First-principles data

Y3PdZn2 (space group P4/mmm) | MACE-MPA-0 (machine-learned potential) | Voigt–Reuss–Hill shear modulus 31.89 GPa | Hill Young's modulus E$_H$ 82.01 GPa | elastic tensor component C$_{11}$ 102.3 GPa | elastic tensor component C$_{12}$ 48.84 GPa | elastic tensor component C$_{13}$ 46.32 GPa | elastic tensor component C$_{33}$ 88.16 GPa
Co$_2$Ir(100) surface (space group C2/m, #12), 8.9 Å slab | TM | electronic density of states near the Fermi level (within about 0.2 eV) 1.152 states/eV per atom | spin polarization near the Fermi level -28.19 % | highest spin magnetic moment among all atomic sites 1.994 μ_B